DFT results

gas-phase dissociation Mo(EtCp)(CO)(NO)⁻ → Mo(CO)(NO) + EtCp⁻ / ωB97M-V//ωB97X-D3(BJ) (remark: not checked against measurements; the double hybrid and the other functionals disagree; a ground state's spin is unsure) / dissociation energy at 0 K 4.38 eV
gas-phase dissociation MeCp⁺ → C5H4 (SMILES [C]1C=CC=C1) + CH3⁺, parent molecule: methylcyclopentadienyl radical / ωB97M-V//ωB97X-D3(BJ) (remark: not checked against measurements; a ground state's spin is unsure) / dissociation energy at 0 K 6.28 eV
H atom loss from gas-phase BiH3⁻ to give BiH2⁻ / ωB97M-V//ωB97X-D3(BJ) (remark: not checked against measurements; the ion is at best metastable) / dissociation energy at 0 K 0.80 eV
H atom loss from gas-phase AlH2(OH)⁻ to give AlH(OH)⁻ / ωB97M-V//ωB97X-D3(BJ) (remark: not checked against measurements; the ion is at best metastable) / dissociation energy at 0 K 2.46 eV
the gas-phase dissociation PhPO3H2⁺ → C6H6O3P⁺ (SMILES [O]P(=O)(O)c1ccccc1) + H, parent molecule: phenylphosphonic acid / ωB97M-V//ωB97X-D3(BJ) (remark: not checked against measurements; a ground state's spin is unsure) / dissociation energy at 0 K 5.16 eV
the gas-phase dissociation AsH2Br⁺ → AsHBr⁺ + H / ωB97M-V//ωB97X-D3(BJ) (remark: not checked against measurements) / dissociation energy at 0 K 2.01 eV
gas-phase dissociation NHSiMe3⁺ (rearranged) → (CH3)2SiNH⁺ + CH3, parent molecule: trimethylsilylaminyl radical / ωB97M-V//ωB97X-D3(BJ) (remark: not checked against measurements) / dissociation energy at 0 K 4.45 eV
gas-phase dissociation SiMe(OMe)2⁺ → SiMe(OMe) + OCH3⁺ (rearranged) / ωB97M-V//ωB97X-D3(BJ) (remark: not checked against measurements) / dissociation energy at 0 K 4.51 eV
gas-phase dissociation SiH(NEt2)2⁺ → Si(NEt2)2⁺ + H / ωB97M-V//ωB97X-D3(BJ) (remark: not checked against measurements) / dissociation energy at 0 K 3.87 eV
gas-phase dissociation TaO(OMe)2⁺ → TaO(OMe) + OCH3⁺ (rearranged) / ωB97M-V//ωB97X-D3(BJ) (remark: not checked against measurements; spin-contaminated) / dissociation energy at 0 K 4.84 eV
dissociation of gaseous SnF3⁺ into SnF2 and F⁺ / ωB97M-V//ωB97X-D3(BJ) (remark: not checked against measurements) / dissociation energy at 0 K 9.85 eV
gas-phase dissociation SiMe2Br⁺ → SiMeBr⁺ + CH3 / ωB97M-V//ωB97X-D3(BJ) (remark: not checked against measurements) / dissociation energy at 0 K 4.21 eV
ZrCl(NH2)3⁻(g) → ZrCl(NH2)2(g) + NH2⁻(g) / ωB97M-V//ωB97X-D3(BJ) (remark: not checked against measurements; the ion is at best metastable; a dipole-bound anion wouldn't show in this basis) / dissociation energy at 0 K 3.50 eV
dissociation of gaseous WSF3⁺ into WSF2 and F⁺ / ωB97M-V//ωB97X-D3(BJ) (remark: not checked against measurements) / dissociation energy at 0 K 14.16 eV
dissociation of gaseous SiBrI2⁺ into SiI2 and Br⁺ / ωB97M-V//ωB97X-D3(BJ) (remark: not checked against measurements) / dissociation energy at 0 K 6.52 eV
the gas-phase dissociation AlH(NMe2)2⁻ → Al(NMe2)2 + H⁻ / ωB97M-V//ωB97X-D3(BJ) (remark: not checked against measurements; the ion is at best metastable) / dissociation energy at 0 K 2.76 eV